Computed values

We ran GGA-PBE on fcc Co and found that its Debye temperature derived from elastic moduli is 502.5 K. Measurements on it find a Debye temperature of 410 K (cubic).